LiAgIn4Se6I2 (P1) by PBEsol+D3(BJ) (remark: doubtful: it includes the strain energy of another functional's geometry) → energy of mixing from AgIn2Se3I and LiIn2Se3I in the Cm structure -0.246 meV/atom